Calculated properties

ωB97M-V//ωB97X-D3(BJ) run on gaseous Zr(SiH3)Cl3, name: trichloro(silyl)zirconium finished: Zr 4d weight in the excess-electron MO of the relaxed anion = 76 %, Cl 3p weight in the excess-electron MO of the relaxed anion = 11 %, fraction of the excess-electron orbital not spanned by the occupied free-atom shells at the anion equilibrium geometry = 8 %, RMS orbital radius of the additional electron in the relaxed negative ion = 1.7 Å
ωB97M-V//ωB97X-D3(BJ) run on gaseous ZrCl4, name: zirconium tetrachloride finished: Zr 4d weight in the excess-electron MO of the relaxed anion = 70 %, Cl 3p weight in the excess-electron MO of the relaxed anion = 14 %, Zr 5s weight in the excess-electron MO of the relaxed anion = 8 %, fraction of the excess-electron orbital not spanned by the occupied free-atom shells at the anion equilibrium geometry = 8 %, RMS orbital radius of the additional electron in the relaxed negative ion = 1.6 Å
ωB97M-V//ωB97X-D3(BJ) run on gaseous Zr(OiPr), name: isopropoxozirconium finished: Zr 4d weight in the excess-electron MO of the relaxed anion = 96 %, fraction of the excess-electron orbital not spanned by the occupied free-atom shells at the anion equilibrium geometry = 4 %, RMS orbital radius of the additional electron in the relaxed negative ion = 1.6 Å
ωB97M-V//ωB97X-D3(BJ) run on gaseous ZrCl3(OSiH3), name: trichloro(siloxo)zirconium finished: Zr 4d weight in the excess-electron MO of the relaxed anion = 69 %, Zr 5s weight in the excess-electron MO of the relaxed anion = 12 %, Cl 3p weight in the excess-electron MO of the relaxed anion = 10 %, fraction of the excess-electron orbital not spanned by the occupied free-atom shells at the anion equilibrium geometry = 7 %, RMS orbital radius of the additional electron in the relaxed negative ion = 1.7 Å
ωB97M-V//ωB97X-D3(BJ) run on gaseous Zr(iPr)Cl3, name: trichloro(isopropyl)zirconium finished: Zr 4d weight in the excess-electron MO of the relaxed anion = 76 %, Cl 3p weight in the excess-electron MO of the relaxed anion = 9 %, Zr 5s weight in the excess-electron MO of the relaxed anion = 8 %, fraction of the excess-electron orbital not spanned by the occupied free-atom shells at the anion equilibrium geometry = 6 %, RMS orbital radius of the additional electron in the relaxed negative ion = 1.6 Å
ωB97M-V//ωB97X-D3(BJ) run on gaseous Zr(SH)4, name: tetrakis(sulfanyl)zirconium finished: Zr 4d weight in the excess-electron MO of the relaxed anion = 81 %, H 1s weight in the excess-electron MO of the relaxed anion = 8 %, fraction of the excess-electron orbital not spanned by the occupied free-atom shells at the anion equilibrium geometry = 7 %, RMS orbital radius of the additional electron in the relaxed negative ion = 1.7 Å
ωB97M-V//ωB97X-D3(BJ) run on gaseous Zr(SiH3)(OMe)3, name: trimethoxo(silyl)zirconium finished: Zr 4d weight in the excess-electron MO of the relaxed anion = 68 %, Zr 5s weight in the excess-electron MO of the relaxed anion = 16 %, O 2p weight in the excess-electron MO of the relaxed anion = 4 %, fraction of the excess-electron orbital not spanned by the occupied free-atom shells at the anion equilibrium geometry = 5 %, RMS orbital radius of the additional electron in the relaxed negative ion = 1.9 Å
ωB97M-V//ωB97X-D3(BJ) run on gaseous ZrCl2(OMe), name: dichloro(methoxo)zirconium finished: Zr 4d weight in the excess-electron MO of the relaxed anion = 58 %, Zr 5s weight in the excess-electron MO of the relaxed anion = 38 %, RMS orbital radius of the additional electron in the relaxed negative ion = 2.0 Å
ωB97M-V//ωB97X-D3(BJ) run on gaseous ZrF3(NMe2), name: (dimethylamido)trifluorozirconium finished: Zr 4d weight in the excess-electron MO of the relaxed anion = 57 %, Zr 5s weight in the excess-electron MO of the relaxed anion = 32 %, fraction of the excess-electron orbital not spanned by the occupied free-atom shells at the anion equilibrium geometry = 4 %, RMS orbital radius of the additional electron in the relaxed negative ion = 1.9 Å